Simulation summary

Formula, Space group, System, experiment, Method, Remark, Result
CuAl3, No. 12, -, -, PW91, -, density of states within about 0.2 eV of the Fermi energy 0.347 states/eV per atom; average band velocity magnitude at EF 11.10 10⁵ m/s
ZrTa2C3(10-10) surface, No. 164, 11.1-Å-thick slab, -, DFT (PBE), -, work function 4.41 eV
NaHFCl(11-20) surface, No. 160, 6.1-Å-thick slab, -, DFT (PBE), -, theoretical direct band gap 4.777 eV
ordered AlP0.5As0.5, No. 160, "Ge replacing As, in-plane biaxial strain of +1.2%, (0001) orientation (pseudocubic {111}), 1-in-7 substitution", -, DFT (PBE), -, theoretical maximum gap around the Fermi energy 1.158 eV; theoretical gap between the highest occupied and lowest unoccupied levels 0.000 eV
orthorhombic NiGe, Pnma, "(001) surface, 5.7 Å film", -, DFT (PBE), -, work function 4.04 eV
FeSi-type PtAl, -, "neutral B at an interstitial site, 32-atom simulation cell", -, DFT (LDA), -, density of states within about 0.4 eV of the Fermi energy 0.190 states/eV per atom
In5P4Sb, R3m, "(11-20) surface, 8.5 Å film", -, DFT (PBEsol), -, electron affinity (EA) 3.94 eV
AgInTe2, No. 160, -, AgInTe2 (I-42d): formation enthalpy = -123 kJ/mol, PW91, doubtful: it includes the strain energy of another functional's geometry, E_f -0.23 eV/atom
AgTaS3, No. 63, "neutral Cu at an interstitial site, 30-atom supercell, referenced to the pure elements", -, DFT (PBEsol), doubtful: it includes the strain energy of another functional's geometry, formation energy E_f 0.66 eV
In2PAs, I-42d, -, -, MACE-MPA-0 (machine-learned potential), -, E_f -0.25 eV/atom
Ti2HfCN2(010) surface, No. 44, 8.7-Å-thick slab, -, DFT (PBEsol), -, surface formation energy 1.61 J/m2
In2SeS, Pmn21, "(100) surface, 6.1 Å film", -, DFT (PBE), -, average nearest-neighbor distance 2.502 Å; height difference between the highest and lowest nuclei in the film 4.689 Å; minimum interatomic distance 2.384 Å
HfZrS4, C2/m, -, -, vdW-DF-cx, -, theoretical energy gap 0.88 eV
ordered Ge0.75Si0.25O2, No. 5, "Sb replacing Ge (site 2 of 2), 1 in every 6 substituted", -, mBJ, -, net magnetic moment of the simulation cell (spin only) 1 μB; max. atomic spin moment ms 0.260 μB
C11b NbSi2, I4/mmm, "(001) surface, 16.4 Å film", -, DFT (PBEsol), -, density of states within about 0.2 eV of the Fermi energy 0.325 states/eV per atom
LaFeSi, P4/nmm, "neutral Si vacancy, 24-atom cell, from the pure elements", -, DFT (r2SCAN), -, formation energy E_f 4.25 eV
ordered HgS0.5Te0.5(11-20) surface, No. 160, 6.6-Å-thick slab, -, DFT (LDA), -, electron affinity (EA) 4.49 eV
6R-CaGe2, -, "neutral Ca self-interstitial, 24-atom simulation cell", -, DFT (PBEsol), -, theoretical gap between the highest occupied and lowest unoccupied levels 0.000 eV
WSSe, No. 160, "ultrathin sheet, 3 ML", -, PBE+D3(BJ), -, cleavage energy 0.65 J/m2
MoSeTe, No. 160, "ultrathin sheet, 1 ML", -, optB88-vdW, -, theoretical direct band gap 1.385 eV
Bi3SbSeTe5, Cm, "(010) surface, 8.6 Å film", -, optB88-vdW, -, E_vac − E_VBM 4.88 eV
D019 MoCo3, P63/mmc, "(10-10) surface, 13.3 Å film", -, RPBE, doubtful: it includes the strain energy of another functional's geometry, surface formation energy 2.79 J/m2
clausthalite (PbSe), -, "(110) facet, 11.0-Å-thick slab", -, r2SCAN+rVV10, -, surface formation energy 0.63 J/m2
corundum-type In2O3, R-3c, "(0001) surface, 7.3 Å film", -, DFT (PBEsol), -, surface formation energy 1.14 J/m2
YAl4N5(100) surface, No. 12, 4.3-Å-thick slab, -, DFT (PBEsol), -, theoretical energy gap 0.00 eV
SnSe, -, ultrathin sheet, -, DFT (PBEsol), -, unit-cell parameter a 4.234 Å; cell length b 4.254 Å; average nearest-neighbor distance 2.692 Å; thickness between the outermost atoms 2.707 Å; average nearest-neighbor distance around Sn (CN = 5) 2.940 Å
ordered PbS0.5Se0.5(100) surface, No. 31, 6.4-Å-thick slab, -, DFT (PBEsol), -, average nearest-neighbor distance 2.693 Å; height difference between the highest and lowest nuclei in the film 4.166 Å; minimum interatomic distance 2.513 Å
BP, -, "Ge replacing B in a sheet, 1 in every 16 substituted", -, optB86b-vdW, -, max. atomic spin moment ms 0.097 μB
wurtzite MgO(10-10) surface, No. 186, 8.6-Å-thick slab, "bulk MgO (Fm-3m): band gap = 7.7 eV (direct, optical)", DFT (PBEsol), -, theoretical direct band gap 3.031 eV
Ruddlesden-Popper Ba2SnO4(001) surface, -, 13.3-Å-thick slab, -, HSE06@PBE, -, E_vac − E_VBM 5.01 eV
Ga2AlN3, No. 36, "neutral missing N atom (site 2 of 3), 24-atom supercell, referenced to the pure elements", -, DFT (PBEsol), -, formation energy E_f 4.12 eV
ordered Sn0.5Ge2.5N4, No. 6, -, -, PET-OMat-S+D3(BJ) (machine-learned potential), -, E_f -0.11 eV/atom